Computed values

Formula  Space group  Case  Functional  Remark  Result
PtAu  R-3m  -  DFT (PBE)  -  elastic constant C13 145.6 GPa; elastic constant C33 256.6 GPa; elastic constant C44 27.58 GPa; Poisson's ratio (Hill average) 0.390; longitudinal speed of sound in a polycrystal 3.589 km/s; transverse speed of sound in a polycrystal 1.525 km/s
orthorhombic Ti7Hf2  No. 38  -  DFT-LDA  -  density of states within about 0.2 eV of the Fermi level 0.945 states/eV per atom
rock-salt lithium chloride  No. 225  +2% biaxial strain parallel to (001)  DFT (r2SCAN)  doubtful  lowest optical phonon at the zone centre (negative if imaginary) -171.2 cm⁻¹
cubic NbVAg2O6  No. 225  -  DFT-LDA  -  hole mass (harmonic mean over directions) 1.570 m_e
monoclinic Li5SbO5  No. 12  +3% strain along [001], no Poisson relaxation  DFT (PBE)  doubtful  hole mass (harmonic mean over directions) 2.232 m_e
alpha-titanium nitride bromide  No. 59  uniaxial strain ε = -3% along [001]  MACE-MPA-0+D3(BJ) (machine-learned potential)  without LO-TO splitting  highest zone-center phonon 581 cm⁻¹
rhombohedral ordered ZnS0.5Se0.5  No. 166  -  DFT (PBE)  -  volume 18 Å³ per atom
hexagonal PdNi3  No. 187  -  MACE-MPA-0 (machine-learned potential)  -  elastic constant C44 65.35 GPa; Poisson's ratio (Hill average) 0.326; longitudinal speed of sound in a polycrystal 5.561 km/s; transverse speed of sound in a polycrystal 2.826 km/s; elastic Debye temperature 409.3 K